Computed values

orthorhombic tridymite (SiO2) (C2221), (110) slab, 13.2 Å film
functional: DFT (PBE)
theoretical band gap: 1.6 eV
experimental value: bulk SiO2 (quartz, P3121): band gap = 9.0 eV (approximate)

Zn4TeSeS2 (P-42m)
functional: Stillinger-Weber (force field)
bulk modulus: 81 GPa

CrB-type CaSi (Cmcm), Ge-for-Si substitution, 1 in 16
functional: DFT (PBEsol)
substitution energy: -0.2 eV

Ag2InSn (P4/mmm), Al-for-Sn substitution, 12.5% Al
functional: DFT (PBEsol)
lattice constant a: 4.356 Å
lattice constant c: 4.234 Å
mean distance from the doped site to its 12 nearest neighbours: 2.958 Å
change in volume per atom: -1.327 %

Ga4Sb3P (P-43m), Se substituting for Sb, 8.33% Se
functional: r2SCAN meta-GGA
density of states within about 0.4 eV of the Fermi level: 0.169 states/eV per atom

SrCo2As2 (I4/mmm)
functional: DFT (PBE)
volume: 18 Å³/atom

ZrPtSi2 (Pmc21)
functional: DFT (PBE)
density of states within about 0.2 eV of the Fermi level: 0.502 states/eV per atom

ZrSnTe4 (P2/m), sheet, 1 layer
functional: optB88-vdW
theoretical band gap: 0.0 eV

ZrSe3 (P21/m), La substituting for Zr, 25% La
functional: r²SCAN+D3(BJ)
lattice constant a: 5.511 Å
lattice constant b: 3.856 Å
lattice constant c: 9.684 Å
mean distance from the doped site to its 8 nearest neighbours: 3.022 Å
change in volume per atom: 6.589 %

GeBiScTe4, neutral Te vacancy (next to 3 Ge and 3 Sc) in a sheet, 28-atom cell
functional: DFT (PBEsol)
height between the outermost atoms: 10.75 Å
mean outward shift of the defect site's first shell of neighbours: -0.097 Å
largest shift of a host atom: 0.627 Å

Ta3SiC4 (P-43m), neutral Si vacancy, 32-atom cell, from the pure elements
functional: DFT (PBEsol)
defect formation energy: 2.3 eV

AuCu3-type LaTl3, Hg-for-Tl substitution, 1 in 24
functional: vdW-DF-cx
remark: doubtful: it includes the strain energy of another functional's geometry
substitution energy: -0.2 eV

PtNi3Si4 (Pm), neutral Ni vacancy (site 2 of 3), 32-atom cell
functional: DFT (PBE)
mean outward shift of the defect site's first shell of neighbours: -0.063 Å
largest shift of a host atom: 0.206 Å

BN (P-6m2), two-dimensional (2D) nanosheet, 5 layers
functional: rev-vdW-DF2
cleavage energy: 0.4 J/m2

ordered ZrSi0.5Ge0.5 (P21/m), (010) slab, 5.8 Å film
functional: DFT (PBE)
density of states within about 0.2 eV of the Fermi level: 0.420 states/eV per atom

chalcopyrite ZnGeP2 (I-42d), neutral Ge vacancy, 32-atom cell, from the pure elements
functional: DFT (PBEsol)
defect formation energy: 4.1 eV

Al5GaN6 (P31m), (10-10) slab, 14.1 Å film
functional: DFT (PBEsol)
surface energy: 2.4 J/m2

ordered In0.5Ga0.5N (I-42d), (110) slab, 5.1 Å film
functional: RPBE
electron affinity: 4.2 eV

rock-salt InN (Fm-3m), neutral In vacancy, 32-atom cell, N-rich
functional: PBE+D3(BJ)
remark: doubtful: it includes the strain energy of another functional's geometry
defect formation energy: 4.5 eV

CaMgF4 (Cmmm)
functional: PBE+D3
volume: 14 Å³/atom

Zr3S4Se2, neutral Se vacancy in a sheet, 27-atom cell
functional: DFT-LDA
remark: doubtful
net spin moment of the cell: 0.499 μB
largest spin moment on one atom: 0.045 μB

ZnO, (10-10) slab, 11.4 Å film
functional: DFT (PBEsol)
remark: doubtful: it includes the strain energy of another functional's geometry
surface energy: 0.9 J/m2

ordered Sc0.75Al0.25N (R-3m)
functional: DFT (PBE)
energy of formation: -1.7 eV/atom

ScTe2Sb3Se (R3m)
functional: DFT (PBE)
lattice constant a: 4.248 Å
lattice constant c: 39.55 Å
density: 6.000 g/cm³
mean distance to the nearest neighbour: 2.948 Å
shortest distance between two atoms: 2.860 Å

zinc-blende InSb (F-43m), (110) surface, 13.8 Å film
functional: DFT (PBEsol)
surface energy: 0.4 J/m2

ordered K0.5Rb0.5Au (Fm-3m)
functional: DFT (PBE)
lattice constant a: 8.225 Å
density: 6.189 g/cm³
mean distance to the nearest neighbour: 3.562 Å
shortest distance between two atoms: 3.562 Å

Ga2Al2AsP3 (Pm)
functional: DFT (PBEsol)
energy of mixing from GaAlAs2 and GaAlP2 in the Pmc21 structure: 4.232 meV/atom

Ga3P2As (P3m1), (11-20) surface, 5.8 Å film
functional: DFT (PBEsol)
mean distance to the nearest neighbour: 2.356 Å
distance between the film's outermost nuclei: 4.536 Å
shortest distance between two atoms: 2.320 Å

MgCd2ZnO4 (Pm)
functional: HSE06@PBE
theoretical widest gap near the Fermi level: 1.999 eV
theoretical gap between filled and empty levels: 1.999 eV

CoNiAl2 (P2/m), Zn substituting for Ni, 1 in 8
functional: DFT (PBEsol)
density of states within about 0.4 eV of the Fermi level: 0.724 states/eV per atom
spin polarisation near the Fermi level: -22.65 %
net spin moment of the cell: 4.125 μB
largest spin moment on one atom: 0.484 μB

A15 Ta3Au
functional: DFT (PBE)
density: 17.10 g/cm³
mean distance to the nearest neighbour: 2.696 Å
lattice constant a: 5.237 Å
mean distance from Au to its 12 nearest neighbours: 2.928 Å
experimental value: a = 5.222 Å (Cr3Si type)

InGaAs2 (Cm), (010) surface, 8.3 Å film
functional: DFT (PBEsol)
ionization energy: 5.0 eV